DFT results

According to r2SCAN+U+rVV10, NaMn₅Cl₁₂ (sodium manganese chloride) (C2/m, monoclinic) has an average QTAIM charge of Na of 0.87 e, an average QTAIM charge of Mn of 1.48 e and an average QTAIM charge of Cl of -0.69 e.

According to r2SCAN+U, K₃InNp₂O₉ (potassium indium neptunium oxide) (P3̄m1, trigonal) has an average QTAIM charge of K of 0.85 e, an average QTAIM charge of In of 2.02 e, an average QTAIM charge of Np of 2.83 e and an average QTAIM charge of O of -1.14 e.

At the r2SCAN meta-GGA level, intermetallic Ca₂Pd₃In (R3̄m, rhombohedral) shows an average QTAIM charge of Ca of 1.35 e, an average QTAIM charge of Pd of -0.91 e and an average QTAIM charge of In of 0.02 e.

According to r2SCAN+rVV10, Cs₄Sr₃Br₁₀ (cesium strontium bromide) (I4/mmm, tetragonal) has an average QTAIM charge of Cs of 0.88 e, an average QTAIM charge of Sr of 1.57 e and an average QTAIM charge of Br of -0.82 e.

At the r2SCAN+rVV10 level, MnPa₂S₆ (manganese protactinium sulfide) (Pnnm, orthorhombic) shows an average QTAIM charge of Mn of 1.30 e, an average QTAIM charge of Pa of 2.37 e and an average QTAIM charge of S of -1.01 e.

At the r2SCAN meta-GGA level, CaRh6Sb4 (P-6m2) shows an average QTAIM charge of Ca of 1.41 e, an average QTAIM charge of Rh of -0.46 e and an average QTAIM charge of Sb of 0.34 e.

At the r2SCAN+rVV10 level, Tl2PtBrCl5 (I4mm) shows an average QTAIM charge of Tl of 0.78 e, an average QTAIM charge of Pt of 1.00 e, an average QTAIM charge of Br of -0.31 e and an average QTAIM charge of Cl of -0.45 e.

According to r2SCAN meta-GGA, intermetallic SrIr₂Al₃ (Cmcm, orthorhombic) has an average QTAIM charge of Sr of 1.36 e, an average QTAIM charge of Ir of -3.18 e and an average QTAIM charge of Al of 1.67 e.

According to r2SCAN+rVV10, intermetallic Ba₃Au₄Bi₂ (C2/m, monoclinic) has an average QTAIM charge of Ba of 1.36 e, an average QTAIM charge of Au of -0.74 e and an average QTAIM charge of Bi of -0.56 e.

According to r2SCAN meta-GGA, LaYCrN4 (P21/m) has an average QTAIM charge of La of 2.01 e, an average QTAIM charge of Y of 2.05 e, an average QTAIM charge of Cr of 1.73 e and an average QTAIM charge of N of -1.45 e.

According to r2SCAN+rVV10, CoPd₂Se₆ (cobalt palladium selenide) (C2/m, monoclinic) has an average QTAIM charge of Co of 0.56 e, an average QTAIM charge of Pd of 0.29 e and an average QTAIM charge of Se of -0.19 e.

According to r2SCAN meta-GGA, intermetallic Sc₃RuGa₂ (P4/mmm, tetragonal) has an average QTAIM charge of Sc of 1.45 e, an average QTAIM charge of Ru of -1.76 e and an average QTAIM charge of Ga of -1.30 e.